Computed values

- hydroxylated (0001) surface of hexagonal La2O3 with 10.0 OH groups per nm², reaction O-H* + O-Hf(C5H5)(NMe2)2* → (O)2Hf(C5H5)(NMe2)* + HNMe2 (later ligand exchange; following O-H* + HfCp(NMe2)3 → O-Hf(C5H5)(NMe2)2* + HNMe2; the grafted Hf is bonded to one O and one OH of the surface), 1.20 nm² cell: ωB97M-V//r2SCAN+rVV10 (remark: r2SCAN+rVV10 missed its lab check on barriers) activation barrier 0.35 eV, reverse barrier (from the adsorbed products) 0.46 eV, overall barrier (largest rise from any state to a later one, desorption included) 0.73 eV
- stepped Ir(211) with one Ir atom at a depth of 2.2 Å replaced by I: rev-vdW-DF2 (remark: this method missed its lab check on pure metals; metastable, as a structure with a displaced host atom lies over 1 eV lower) substitution energy (I taken from gaseous HI minus ½ H2, Ir returned to solid Ir) 3.83 eV, segregation energy (from the like site 4.6 Å deep, negative if this site is favored) -0.59 eV